Calculated properties

Task: estimate the PBEsol ΔSCF on r2SCAN+rVV10 geometries result for a surface Si atom (bonded to 3 N, and to F of the adsorbate; 0.4 Å below the adsorbate-free surface's top heavy atom) beside intact adsorbed octafluorocyclobutane on clean (0001) surface of β-Si3N4 (coverage 0.67 × 10¹⁴ cm⁻²) (remark: its lab check passed, but had no case like this; the surface is metastable, as it has a lower form; at best metastable, as a reacted form is lower).
Answer: Si 2p3/2 core-level binding energy (CLBE, from the surface's pre-adsorption vacuum level, aligned to one measured peak) 107.44 eV and Si 2p3/2 binding energy shift relative to the substrate peak 0.71 eV

Q: What does rev-vdW-DF2 give for the dissociation of adsorbed CH3CH2I into adsorbed CH3CHI and H on Cl-precovered Ru(0001) (5.9 Cl atoms per nm²) (slab area 1.02 × 10⁻¹⁴ cm² per cell) (remark: this method missed its lab check on clean surfaces' barriers; the barrier may be too high, as the path starts above the reactants' lowest state; any barrier to entering the layer is left out)?
A: The TS energy vs. gas-phase reactant is -0.19 eV.

Q: What does HSE06 ΔSCF on r2SCAN+rVV10 geometries give for a C atom (bonded to 3 C and Ga; one of 3 alike) of intact adsorbed Ga(tBu)3 on α-cristobalite SiO2(101) with 4.9 single silanols per nm² (coverage 0.61 per nm²) (remark: its lab check passed, but had no case like this)?
A: The C 1s core-level binding energy (CLBE, from the surface's pre-adsorption vacuum level, aligned to one measured peak) is 288.87 eV.

Q: What does PBEsol on r2SCAN geometries give for an interstitial In impurity in hydrogenated silicon carbonitride dielectric (amorphous SiCN:H, [H] = 21 at.%) (energetically preferred site of each cell, arithmetic mean over cells) (remark: not checked against measurements; the glass is a bond-switching model; the guest binds to a flaw of the glass in some cells)?
A: The (3+/1+) transition level above the valence band is 0.04 eV.

Q: What does r2SCAN give for a La substitutional on Hf complexed with the O vacancy in ferroelectric orthorhombic HfO2 (lowest-energy configuration for each charge state) (remark: not checked against measurements)?
A: The (1+/0) donor level above the valence band is 3.16 eV, the dε(+1/0)/dP, referenced to the VBM is 2 meV/GPa and the d[EC − ε(+1/0)]/dP is 9 meV/GPa.

Q: What does r2SCAN-D4//ωB97X-D3(BJ) give for the gas-phase ligand-exchange reaction Mo(CH2CHCH2)4 + BH3 → MoH(CH2CHCH2)3 + BH2CH2CHCH2 (remark: not checked against measurements)?
A: The H(TS) − ΣH(isolated starting reactants) at 298 K for step 1 of 2 on the singlet path is 37.2 kJ mol⁻¹.

Task: estimate the r2SCAN + T-matrix and Boltzmann transport result for a Fe substitutional on Al in cubic AlSb (neutral charge state, spin magnetic moment 5 μB) (remark: this method missed its lab check; leaves out scattering by the defect's spin or reorientation).
Answer: κph (T = 300 K, n_def = 1 × 10¹⁷ cm⁻³) 62.7 W/(m K), phononic thermal conductivity at 300 K with 1 × 10¹⁸ defects per cubic centimeter 62.2 W/(m K), phonon contribution to the thermal conductivity at 300 K with 1 × 10¹⁹ defects per cm³ 57.3 W/(m K), κL at 300 K with 1 × 10²⁰ defects/cm³ 36.8 W/(m K) and 300 K lattice thermal conductivity at a defect density of 1E21 cm-3 14.3 W/(m K)

Q: What does r2SCAN ΔSCF on r2SCAN+rVV10 geometries give for a C atom (in C5H7O2; bonded to 3 H and C; one of 2 alike) of reacted acetylacetone (enol) (split into C5H7O2 (on Al) and H (on O)) on pristine surface of amorphous Al2O3 (coverage 0.90 × 10¹⁴ cm⁻²) (remark: not checked against measurements; one small patch, and a learned potential made the glass; other products may be lower)?
A: The C 1s core-level shift relative to C bonded to 3 H and C in gas-phase Hacac, averaged over 2 such atoms is 0.21 eV, the initial-state part of the C 1s shift (relative to C bonded to 3 H and C in gaseous Hacac, a mean over 2 such atoms) is 1.05 eV and the final-state (screening) part of the C 1s shift (relative to C bonded to 3 H and C in gaseous Hacac, a mean over 2 such atoms) is -0.84 eV.

Q: What does PBEsol on rescaled r2SCAN geometries give for Ar migration by the interstitial mechanism in TaN (P-6m2) (at rest Ar takes a site of N and pushes that atom out) (remark: not checked against measurements; the small cell strains the interstitial, raising its energy; a lower, broken-up form of the interstitial isn't counted; the small cell strains the saddle, raising its energy; a lower path may have been missed; reaching this path from the most stable site may cost more)?
A: The 3D migration energy barrier Em without zero-point correction is 2.75 eV and the migration energy Em for three-dimensional diffusion including r2SCAN ZPE is 2.74 eV.

Q: What does r2SCAN give for a Zn atom (bonded to 4 O; 2.77 Å from the defect) at interstitial H (charge -1; as H on metal; nearest metals Zn at 1.7 Å, Zn at 1.7 Å, Zn at 2.2 Å, Zn at 2.8 Å and Zn at 3.4 Å) in amorphous GaZnO_x (Ga/Zn = 1/5) (remark: not checked against measurements; a learned potential made the glass; usually not the lowest form at this charge; without the cell's charged background, about 0.2 eV higher per unit of positive charge; with the core hole its sign may differ)?
A: The initial-state contribution to the Zn 1s binding energy shift from the average over Zn atoms in the defect-free film is -0.27 eV and the change in the atom's initial-state Zn 1s binding energy on introducing the defect is -0.09 eV.

Q: What does HSE06 give for O on P's site next to O on P's site in zinc-blende InP (F-43m) (charge +1, spin 1/2, about Cs symmetry, nucleus: O with 3 In at 2.21 Å, part of the defect, 3.05 Å from the atom with the most spin) (remark: this charge is never the stable one)?
A: The ¹⁷O HFC principal value Aii (lowest in magnitude) is -42.7 MHz, the ¹⁷O principal hyperfine coupling constant (middle by magnitude) is -42.8 MHz, the principal component of A(¹⁷O) with the largest absolute value is -59.0 MHz and the core-polarisation term of the isotropic ¹⁷O HFCC is 3.72 MHz.

Task: estimate the r2SCAN on HSE06 geometries result for a Co substitutional on Al in wurtzite AlN (charge -2, spin 1, about C1 symmetry, nucleus: Al with 4 N at 1.88 to 1.89 Å, 5.02 Å from the atom with the most spin) (remark: the isotropic part lacks core polarization).
Answer: isotropic component of the aluminum-27 hyperfine interaction 3.52 MHz and ²⁷Al dipolar hyperfine coupling b (A∥ = a_iso + 2b) 0.39 MHz

Task: estimate the r2SCAN-D4/SMD//B3LYP-D4 result for Sc-O bond breaking by acid hydrolysis (H3O⁺, aqueous) in the ScCl2(H2O)-OSc(OH)2(H2O) cluster model of Sc2O3 (hydrolysis reaction, 3 additional explicit waters, etchant concentration 1 mol/L) (remark: this method missed its lab check; the metal has fewer neighbors than in many solids, so may react far more easily than its film; the metal may hold too few waters; ωB97M-V's barriers on metals are below measured ones; forms with a further bridge, which can be much lower, were left out).
Answer: effective activation Gibbs energy at 25 °C (maximum rise above the lowest preceding minimum, reactants included) 49.6 kJ mol⁻¹ and log₁₀(k_TST/s⁻¹) per bond (25 °C, [etchant] = 1 M) 4.1

Q: What does HSE06 give for Ni on C's site in C (Fd-3m) (charge -2, spin 1, about C3v symmetry, nucleus: Ni with 4 C at 1.77 to 1.78 Å, part of the defect and with the most spin)?
A: The Voronoi atomic spin population ρ is 1.199 electrons, the atomic s spin population ρs (PAW sphere) is 0.005 electrons, the p-orbital spin population in the atom's PAW sphere is 0.123 electrons and the atomic d spin population ρd (PAW sphere) is 0.985 electrons.

Task: estimate the B2GP-PLYP-D3(BJ)//ωB97X-D3(BJ) result for the gas-phase ion-pair formation e⁻ + AlH2(NMe2) → AlH2⁻ + NMe2⁺ (rearranged) + e⁻ (remark: not checked against measurements).
Answer: thermochemical threshold Eth(0 K) 8.89 eV

Task: estimate the harmonic transition-state theory on rev-vdW-DF2 result for CH2CC* → CHCC* + H* on Al/Cu-terminated θ-CuAl2(101) (remark: this method missed its lab check on barriers; the surface itself rearranges; the barrier may be far too high, as the path may not begin at the reactant's lowest pose).
Answer: log10 k_fwd (s⁻¹) at 200 °C -0.3, log10 k_fwd (s⁻¹) at 300 °C 2.2, log10 k_fwd (s⁻¹) at 400 °C 3.9 and common logarithm of the rate constant of the back reaction in s⁻¹ per site, at 300 °C and unit coverages 4.1

Q: What does HSE06 on r2SCAN+rVV10 geometries give for antipolar o-Hf0.5Zr0.5O2 (Pbca) with uncompensated V_O on 1.56% of O sites (epitaxial constraint: polar phase (111), biaxial strain 0%, orientation of lowest energy for this phase, 1 SQS, Hf16Zr16O63) (remark: not checked against measurements)?
A: The highest occupied energy level vs. that of the ferroelectric Pca2_1 film, aligned on the anions is -0.03 eV and the conduction-band offset relative to the polar Pca21 film (anion-aligned) is -0.01 eV.

Task: estimate the r2SCAN+rVV10//rev-vdW-DF2 result for the reaction Al(CH3)3* → Al(CH3)2* + CH3* on Al/Sc-terminated Al3Sc(111) precovered with 2.5 Me-amd per nm² (2.03 nm² cell, Me-amd: N,N'-dimethylacetamidinate) (remark: this method puts whole depositions too far uphill; the layer rearranges into a higher form than its reference, and a lower one may exist).
Answer: reaction energy for separately adsorbed reactants and products -0.40 eV

Task: estimate the r2SCAN result for an O atom (bonded to 3 Ga; 3.14 Å from the defect) at an O vacancy (charge 0; the missing O was bonded to 3 In and 1 Ga; nearest metals Ga at 1.6 Å, In at 1.8 Å, In at 2.6 Å, In at 2.7 Å and Ga at 3.2 Å) in amorphous multicomponent oxide with In, Ga and Zn cations in a mole ratio of 1:4:1 (remark: such values missed their lab check; a learned potential made the glass).
Answer: ¹⁷O NMR quadrupolar coupling parameter C_Q 3.29 MHz and EFG asymmetry parameter η 0.29

Q: What does r2SCAN+rVV10 give for a C atom (in C9H17N2O3Zr; bonded to H, 2 C and Zr; one of 5 alike) of the adsorbed product of the step O-Zr(C5H5)(NMe2)2* + O3 → O-Zr(C5H5)(NMe2)(NMeCH2-OOOH)* (earlier: ZrCp(NMe2)3 binds at O-H and loses NMe2 as HNMe2) on OH-terminated m-ZrO2(-111) (4.5 bridging OH nm⁻²) (coverage 0.75 × 10¹⁴ cm⁻²) (remark: the product may have lower forms)?
A: The bond distance R(C–H) is 1.08 Å, the smallest bond length d(C–C) is 1.41 Å, the longest C–C bond length is 1.42 Å, the bond distance R(C–Zr) is 2.59 Å and the height above the topmost non-hydrogen atom of the adsorbate-free surface is 3.2 Å.

Task: estimate the CCSD(T)//ωB97X-D3(BJ) result for the gas-phase protolysis Al(CH3CH(CH3)O)(CH3)(NH2) + NH3 → Al(CH3CH(CH3)O)(NH2)2 + CH4.
Answer: ΔHr(T = 298 K) -84.6 kJ mol⁻¹

Task: estimate the HSE06 on r2SCAN geometries result for an O atom (bonded to 3 In and 1 Zn at 2.12 to 2.41 Å) in amorphous In-Ga-Zn oxide (In:Ga:Zn = 1:3:6) (defect-free, quenched sample 6) (remark: such values missed their lab check; a learned potential made the glass; the sign means little, as η is near 1).
Answer: ¹⁷O NMR quadrupolar coupling parameter C_Q 4.28 MHz

Task: estimate the HSEsol result for a La substitutional on Hf complexed with a Ti substitutional on Hf in HfSiO4 (I41/amd) (lowest-energy configuration for each charge state) (remark: the supercell may bias an open shell's anisotropy; not checked against measurements).
Answer: change in formation energy per unit tensile biaxial strain in the (001) plane for charge state +1 with the Fermi level at the valence band maximum -141 meV/%, minimum ∂E_form/∂ε over orientations, uniaxial tension along [100] with lateral relaxation, charge state +1, Fermi level at Ev -74 meV/% and upper limit over orientations of the formation energy vs. tensile strain slope, uniaxial stress along [100], charge +1, Fermi energy at the valence band edge -59 meV/%

Task: estimate the HSE06 ΔSCF on r2SCAN+rVV10 geometries result for a surface Ga atom (bonded to 3 N, and to Cl of the adsorbate; 1.6 Å below the adsorbate-free surface's top heavy atom) beside reacted HfCl4 (turned into Cl4FHf (with F from the slab, on F and Ga)) on GaN(10-10), with one F on each top Ga and one H on each top N (coverage 1.01 × 10¹⁴ cm⁻²) (remark: its lab check passed, but had no case like this; other products may be lower).
Answer: Ga 2p3/2 binding energy shift relative to the substrate peak 0.47 eV

Task: estimate the r2SCAN result for As substituting for Si at the Σ3 (112)[1-10] symmetric tilt grain boundary in diamond-cubic Si (Si site at 0.9 Å from the boundary plane, net charge 0, 1 solute/1.45 nm²) (remark: not checked against measurements; a carrier is delocalized, so it depends on the cell's size).
Answer: ΔE_seg (bulk Si substitutional reference, negative = exothermic segregation) -0.07 eV

Task: estimate the r2SCAN result for N trapped at a vacancy of Ti in TiB2 (P6/mmm) (remark: not checked against measurements).
Answer: common logarithm of the vacancy content per matrix atom that puts half of the N in N–vacancy complexes at 100 °C -26.0, common logarithm of the vacancy content per matrix atom that puts half of the N in N–vacancy complexes at 400 °C -14.7 and common logarithm of the vacancy content per matrix atom that puts half of the N in N–vacancy complexes at 800 °C -9.4

Q: What does G0W0@ωB97X-D3(BJ)//ωB97X-D3(BJ) give for gaseous GaCl2(OSiH3) (name: dichloro(siloxo)gallium) (remark: not checked against measurements)?
A: The ionisation energy of occupied level 14, counted from the highest, degenerate levels grouped is 28.2 eV, the ionisation energy of occupied level 15, counted from the highest, degenerate levels grouped is 28.3 eV and the ionisation energy of occupied level 16, counted from the highest, degenerate levels grouped is 30.8 eV.

Q: What does r2SCAN with HSE06 band edges give for a Rh substitutional on Al in ordered Ga0.25Al0.75P (P-43m) (ordered phase of the alloy)?
A: The highest stable charge state is 2 e and the minimum stable charge state is -1 e.

Task: estimate the HSE06 ΔSCF on r2SCAN+rVV10 geometries result for an N atom (in C8H25HfN4; bonded to 2 C and Hf; one of 2 alike) of reacted Hf(NMe2)4 (turned into C8H25HfN4 (with H from the slab, on In and O)) on hydroxylated cubic bixbyite In2O3(111) (3.4 bridging OH/nm²) (coverage 0.56 × 10¹⁴ cm⁻²) (remark: not checked against measurements; other products may be lower).
Answer: N 1s CLS vs. the N site with one Hf and 2 C as bonded neighbours in gas-phase TDMAHf -1.31 eV

Q: What does LAK on r2SCAN geometries give for an In atom (neighbours O at 2.09, 2.11, 2.11, 2.16 and 2.36 Å; H at 1.98 Å; nearest metal Zn at 3.31 Å; 1.95 Å from the defect) at an O vacancy holding one H (charge +1; as H on metal; the missing O was bonded to 3 In and 1 Zn; nearest metals In at 1.9 Å, In at 2.3 Å, In at 2.3 Å, Zn at 2.7 Å and In at 3.3 Å) in amorphous InZnO_x (In/Zn = 2/1) (remark: such values missed their lab check, which had only other elements; a learned potential made the glass; the sign means little, as η is near 1)?
A: The ¹¹⁵In quadrupolar coupling constant C_Q is -132 MHz and the EFG asymmetry parameter η is 0.99.

Q: What does LAK on r2SCAN geometries give for an O atom (bonded to 1 In and 2 Ga; 3.71 Å from the defect) at an O vacancy holding one H (charge +1; as H on metal; the missing O was bonded to 1 In and 3 Ga; nearest metals Ga at 1.9 Å, Ga at 1.9 Å, Ga at 2.2 Å, In at 2.3 Å and Ga at 3.4 Å) in amorphous InGaO_x (In/Ga = 1/2) (remark: such values missed their lab check; a learned potential made the glass)?
A: The ¹⁷O NMR quadrupolar coupling parameter C_Q is 4.69 MHz.

Q: What does HSE06 give for interstitial H near the interface of HfO2 on Ge(001) (0.2 Å into the amorphous HfO2 from interface 1, the upper (001) face of Ge against HfO2, bonded to 1 O at charge +1, bonded to 1 O at charge -1) (remark: one site in one model; includes a wider rearrangement of the stack; the H stays a proton, with its electrons on the stack's own atoms; its depth differs with its charge; this method missed its lab check)?
A: The E(+1/-1) − EV, with EV of Ge is 0.61 eV, the trap level depth Ec − Et for the +1/-1 transition, relative to Ec of germanium is 0.06 eV, the thermodynamic transition level ε(+1/-1) relative to the valence band maximum of amorphous HfO2 is 2.50 eV and the trap depth below the conduction band of amorphous HfO2, +1/-1 transition is 3.05 eV.